Simulation summary

Ga<sub>2</sub>AsP(100) [zincblende (110)] covered by NbP(001)
functional: r²SCAN+rVV10 with HSE06 band edges
remark: this method failed a lab check: a barrier's change between two metals on one substrate
Schottky barrier height for electrons: 1.28 eV
Schottky barrier height for holes: 0.476 eV

Cu<sub>2</sub>GeS<sub>3</sub>(010) covered by TiSe<sub>2</sub>(0001)
functional: r²SCAN+rVV10 with HSE06 band edges
remark: this method failed a lab check: a barrier's change between two metals on one substrate
Schottky barrier height for electrons: 0.636 eV
Schottky barrier height for holes: 0.594 eV

BeO(11-20) covered by Pt(111)
functional: r²SCAN+rVV10 with HSE06 band edges
remark: this method failed a lab check: a barrier's change between two metals on one substrate
Schottky barrier height for electrons: 5.67 eV
Schottky barrier height for holes: 3.92 eV

trigonal La<sub>2</sub>O<sub>3</sub>(01-11) covered by Al(110)
functional: r²SCAN+rVV10 with HSE06 band edges
remark: this method failed a lab check: a barrier's change between two metals on one substrate
Schottky barrier height for electrons: 1.48 eV
Schottky barrier height for holes: 3.79 eV

Sr<sub>3</sub>Ti<sub>2</sub>O<sub>7</sub>(001) covered by V<sub>2</sub>B<sub>3</sub>(010)
functional: r²SCAN+rVV10 with HSE06 band edges
remark: this method failed a lab check: a barrier's change between two metals on one substrate
Schottky barrier height for electrons: 0.0162 eV
Schottky barrier height for holes: 3.44 eV

single-layer PtS<sub>2</sub> supported on Ni(111)
functional: r²SCAN+rVV10 with HSE06 band edges
remark: this method failed a lab check: a barrier's change between two contacts, against spectra
Schottky barrier height for electrons: 1.23 eV
Schottky barrier height for holes: 1.42 eV

CsCl(110) covered by ThRh<sub>3</sub>(110)
functional: r²SCAN+rVV10 with HSE06 band edges
remark: this method failed a lab check: a barrier's change between two metals on one substrate
Schottky barrier height for electrons: 2.24 eV
Schottky barrier height for holes: 4.35 eV

GeAsSe(001) covered by TiSi(210)
functional: r²SCAN+rVV10 with HSE06 band edges
remark: this method failed a lab check: a barrier's change between two metals on one substrate
Schottky barrier height for electrons: 0.699 eV
Schottky barrier height for holes: 1.58 eV

single-layer WSi<sub>2</sub>N<sub>4</sub> supported on Pb(100)
functional: r²SCAN+rVV10 with HSE06 band edges
remark: this method failed a lab check: a barrier's change between two contacts, against spectra
Schottky barrier height for electrons: 0.755 eV
Schottky barrier height for holes: 1.94 eV

monoclinic BiVO<sub>4</sub>(110) covered by SiTe<sub>2</sub>(0001)
functional: r²SCAN+rVV10 with HSE06 band edges
remark: this method failed a lab check: a barrier's change between two metals on one substrate
Schottky barrier height for electrons: 1.63 eV
Schottky barrier height for holes: 1.51 eV

Ba–Si(111) interface
functional: r²SCAN with HSE06 band edges
Schottky barrier height for electrons: 0.375 eV
Schottky barrier height for holes: 0.744 eV

Fm-3m Cu(100) on P42/mmc PtS(101)
functional: r²SCAN+rVV10 with HSE06 band edges
remark: this method failed a lab check: a barrier's change between two metals on one substrate
Schottky barrier height for electrons: 0.614 eV
Schottky barrier height for holes: 0.953 eV

Si(100) covered by Ni<sub>3</sub>P(100), lattice match 2
functional: r²SCAN+rVV10 with HSE06 band edges
remark: this method failed a lab check: a barrier's change between two metals on one substrate
Schottky barrier height for electrons: 0.685 eV
Schottky barrier height for holes: 0.430 eV

hexagonal BN(0001) covered by PtCoO<sub>2</sub>(0001)
functional: r²SCAN+rVV10 with HSE06 band edges
remark: this method failed a lab check: a barrier's change between two metals on one substrate
Schottky barrier height for electrons: 2.41 eV
Schottky barrier height for holes: 3.11 eV

Mg–InAlAs<sub>2</sub>(110) interface
functional: r²SCAN with HSE06 band edges
remark: this method failed a lab check: a barrier's change between two contacts on one III–V crystal; this method failed a lab check: a barrier's change between two nitrides or other such compounds on Si or Ge
Schottky barrier height for electrons: 0.269 eV
Schottky barrier height for holes: 1.09 eV

single-layer HfSe<sub>2</sub> supported on Sb(01-12)
functional: r²SCAN+rVV10 with HSE06 band edges
remark: this method failed a lab check: a barrier's change between two contacts, against spectra
Schottky barrier height for electrons: 0.208 eV
Schottky barrier height for holes: 0.928 eV

SnS<sub>2</sub>(0001) covered by Cu(111)
functional: r²SCAN+rVV10 with HSE06 band edges
remark: this method failed a lab check: a barrier's change between two metals on one substrate
Schottky barrier height for electrons: 0.250 eV
Schottky barrier height for holes: 2.03 eV

Ba<sub>3</sub>In<sub>2</sub>O<sub>6</sub>(001) covered by Ir<sub>2</sub>P(100)
functional: r²SCAN+rVV10 with HSE06 band edges
remark: this method failed a lab check: a barrier's change between two metals on one substrate
Schottky barrier height for electrons: 0.129 eV
Schottky barrier height for holes: 1.99 eV

single-layer HfSe<sub>2</sub> supported on Ag(111)
functional: r²SCAN+rVV10 with HSE06 band edges
remark: this method failed a lab check: a barrier's change between two contacts, against spectra
Schottky barrier height for electrons: 0.171 eV
Schottky barrier height for holes: 0.965 eV

Pm-3m LaZn(111) on I41/amd ThSiO4(110)
functional: r²SCAN+rVV10 with HSE06 band edges
remark: this method failed a lab check: a barrier's change between two metals on one substrate
Schottky barrier height for electrons: 1.71 eV
Schottky barrier height for holes: 5.09 eV

Sc<sub>5</sub>Si<sub>3</sub>–SiGe(110) interface
functional: r²SCAN with HSE06 band edges
Schottky barrier height for electrons: 0.592 eV
Schottky barrier height for holes: 0.442 eV

P4/mmm CoPt(101) on P-3m1 Rb2PtC2(11-20), fit 2
functional: r²SCAN+rVV10 with HSE06 band edges
remark: this method failed a lab check: a barrier's change between two metals on one substrate
Schottky barrier height for electrons: 0.827 eV
Schottky barrier height for holes: 0.661 eV

I4/mcm CuAl2(101) on Pnma CuSbS2(001)
functional: r²SCAN+rVV10 with HSE06 band edges
remark: this method failed a lab check: a barrier's change between two metals on one substrate
Schottky barrier height for electrons: 0.386 eV
Schottky barrier height for holes: 1.25 eV

Sn–InGaAs<sub>2</sub>(001) interface
functional: r²SCAN with HSE06 band edges
remark: this method failed a lab check: a barrier's change between two contacts on one III–V crystal; this method failed a lab check: a barrier's change between two nitrides or other such compounds on Si or Ge
Schottky barrier height for electrons: 0.00956 eV
Schottky barrier height for holes: 0.509 eV